Calculations on Zn3CdHg2S6 [P1, No. 1] with HSE06 yield a compression modulus of 66 GPa.
With HSE06, we obtain for Cs2PdSe2 [Immm, No. 71] a compression modulus of 27 GPa.